| formula | system | theory | result |
|---|---|---|---|
| gaseous CMe4 | name: neopentane | ωB97X-D3(BJ) | net Hirshfeld charge on each CH3 fragment 0.00 e; Hirshfeld charge on the C atom not bonded to H -0.01 e |
| gaseous EtC≡CEt⁺ | doublet, cation of: 3-hexyne | ωB97X-D3(BJ) | net Hirshfeld charge on each CH3 fragment 0.12 e; net Hirshfeld charge on each CH2 fragment 0.22 e; Hirshfeld charge on each C atom that bears no H 0.15 e; Hirshfeld spin population of each CH3 fragment 0.01; lowest integrated Hirshfeld spin density on a single CH2 group 0.12; highest CH2 group spin population (Hirshfeld) 0.13 |